Calculated properties

With PBEsol ΔSCF on r2SCAN+rVV10 geometries, we obtain for a surface Cu atom (bonded to H and 9 Cu, and to Si of the adsorbate; 0.1 Å above the adsorbate-free surface's top heavy atom) beside the adsorbed product of the step SiH2Cl* → SiH2* + Cl* (earlier: SiH2Cl2 dissociates at its bond to Cl) on bare Cu(111) (coverage 1.14 per nm²) (remark: its lab check passed, but had no case like this; the product may have lower forms) a core-level Cu 2p3/2 binding energy (from the Fermi level, calibrated to one measured line) of 933.05 eV and a core-level Cu 2p3/2 binding-energy shift (relative to the substrate's own line) of 0.24 eV.
Calculations on a surface Cu atom (bonded to 2 O; 0.7 Å below the adsorbate-free surface's top heavy atom) beside reacted SiHMe3 (split into C3H9Si (on O) and OH (with O from the slab, with no bond to the surface)) on bare Cu2O(111) (coverage 0.81 per nm²) with r2SCAN ΔSCF on r2SCAN+rVV10 geometries (remark: its lab check passed, but had no case like this; another termination may be more stable; the surface is metastable, as it has a lower form; includes a rearrangement of the slab; its calibration, in a metal, may not carry over; other products may be lower; less sure for a transition metal in a compound) yield a core-level Cu 2p3/2 binding energy (from the vacuum level of the adsorbate-free surface, calibrated to one measured line) of 937.73 eV.